RPBE predicts that Cu3Au-type ScIr3 (remark: not checked against measurements) has a spin-summed Fermi surface area of 48.3 Å⁻², a vF (Fermi-surface average) of 4.99 ×10⁵ m/s and a g(EF), electronic density of states per atom at the Fermi level of 1.26 states/(eV atom).
HSE gives C15 Al2Y (remark: not checked against measurements) a spin-summed Fermi surface area of 16.8 Å⁻², a vF (Fermi-surface average) of 6.02 ×10⁵ m/s and a g(EF), electronic density of states per atom at the Fermi level of 0.419 states/(eV atom).
r2SCAN + spin-orbit coupling predicts that LiRuGa2 (space group Fm-3m) (remark: not checked against measurements) has a spin-summed Fermi surface area of 34.6 Å⁻², a vF (Fermi-surface average) of 7.99 ×10⁵ m/s and a g(EF), electronic density of states per atom at the Fermi level of 0.391 states/(eV atom).